Crystal; Space group; Functional; Result
EuPtIn; Pnma; r2SCAN meta-GGA; "mean Eu Bader volume 19.8 Å3; mean Pt Bader volume 28.8 Å3; mean In Bader volume 21.5 Å3"
Lu5Ir4Ge10; P4/mbm; r2SCAN meta-GGA; "mean Lu Bader volume 14.8 Å3; mean Ir Bader volume 22.6 Å3; mean Ge Bader volume 18.7 Å3"
LaYAu2Si2; P-3m1; r2SCAN meta-GGA; "mean La Bader volume 22.1 Å3; mean Y Bader volume 15.2 Å3; mean Au Bader volume 26.8 Å3; mean Si Bader volume 20.4 Å3"
SrMg2Cd4; I4/mmm; r2SCAN meta-GGA; "mean Sr Bader volume 20.3 Å3; mean Mg Bader volume 8.3 Å3; mean Cd Bader volume 32.6 Å3"
YMgGe; I4/mmm; r2SCAN meta-GGA; "mean Y Bader volume 17.4 Å3; mean Mg Bader volume 8.7 Å3; mean Ge Bader volume 38.5 Å3"
Y4InN2S; P-6m2; r2SCAN meta-GGA; "mean Y Bader volume 15.2 Å3; mean In Bader volume 36.7 Å3; mean N Bader volume 17.0 Å3; mean S Bader volume 25.2 Å3"
SrCa2Pt2; P4/mbm; r2SCAN meta-GGA; "mean Sr Bader volume 25.2 Å3; mean Ca Bader volume 15.0 Å3; mean Pt Bader volume 36.9 Å3"
Tm4O4(BO3)Cl; P2_1/c; r2SCAN meta-GGA; "mean Tm Bader volume 12.5 Å3; mean B Bader volume 1.5 Å3; mean O Bader volume 13.6 Å3; mean Cl Bader volume 26.3 Å3"
Gd3ONS2; C2/m; r2SCAN meta-GGA; "mean Gd Bader volume 16.4 Å3; mean O Bader volume 13.9 Å3; mean N Bader volume 17.8 Å3; mean S Bader volume 29.8 Å3"
Pt2Ag2Au3; C2/m; r2SCAN meta-GGA; "mean Pt Bader volume 17.6 Å3; mean Ag Bader volume 14.6 Å3; mean Au Bader volume 17.5 Å3"
FrMnCl3; P6_3/mmc; r2SCAN+U+rVV10; "mean Fr Bader volume 40.9 Å3; mean Mn Bader volume 11.0 Å3; mean Cl Bader volume 30.4 Å3"
MgNi6As4; P-6m2; r2SCAN meta-GGA; "mean Mg Bader volume 5.9 Å3; mean Ni Bader volume 11.7 Å3; mean As Bader volume 17.6 Å3"
C6H18B10O2; P-1; r2SCAN+rVV10; "mean C Bader volume 9.0 Å3; mean H Bader volume 8.7 Å3; mean B Bader volume 5.8 Å3; mean O Bader volume 16.8 Å3"
TiMoGa6; P4/mmm; r2SCAN meta-GGA; "mean Ti Bader volume 10.8 Å3; mean Mo Bader volume 17.1 Å3; mean Ga Bader volume 15.5 Å3"
Cs2OsP2; Ibam; r2SCAN+rVV10; "mean Cs Bader volume 38.4 Å3; mean Os Bader volume 21.1 Å3; mean P Bader volume 30.9 Å3"
Li2SrSiSe4; I-42m; r2SCAN meta-GGA; "mean Li Bader volume 4.0 Å3; mean Sr Bader volume 20.1 Å3; mean Si Bader volume 7.9 Å3; mean Se Bader volume 38.4 Å3"